Simulation summary

Task: estimate the SevenNet-l3i5+D3(BJ) (machine-learned potential) result for rhombohedral magnesium cadmium hafnium oxide (MgCdHf2O6) (#146).
Answer: elastic constant C44 46.88 GPa, Poisson's ratio (Hill average) 0.326, longitudinal speed of sound in a polycrystal 5.262 km/s, transverse speed of sound in a polycrystal 2.675 km/s and elastic Debye temperature 386.7 K

Task: estimate the SevenNet-l3i5 (machine-learned potential) result for hexagonal lithium bismuth oxide (LiBiO2) (#194).
Answer: elastic constant C44 3.24 GPa

Task: estimate the DFT-r2SCAN result for monoclinic Ge2Sb2Se2Te3 (#8) (uniaxial strain ∥ [100]: +1.5%).
Answer: energy relative to the unstrained cell 0.737 meV/atom and uniaxial stress, positive in tension 0.560 GPa

Q: What does DFT-r2SCAN give for a sheet of Ga2TeSe (remark: doubtful)?
A: The ionization potential is 5.76 eV.

Q: What does RPBE give for a 2D sheet of cadmium zinc bromide (Cd3ZnBr8) (same cell size and shape as Cd3ZnCl8)?
A: The electron affinity is 2.95 eV.

Task: estimate the MEAM (force field) result for monoclinic Fe7Co intermetallic (#10) (uniaxial strain ∥ [010]: -1%).
Answer: volume 11.6 Å³/atom

Task: estimate the DFT-r2SCAN result for face-centered cubic platinum (at p = 15 GPa).
Answer: density of states within about 0.2 eV of the Fermi level 1.639 states/eV per atom, mean Fermi velocity 4.577 10⁵ m/s and melting point 2263 K
As measured, Pt (cubic, Fm-3m) at ambient pressure has a melting point of 2045 K.

Task: estimate the PET-MAD-S 1.6 (machine-learned potential) result for rhombohedral lanthanum tungsten arsenide (LaWAs3) (#167).
Answer: formation energy -0.51 eV/atom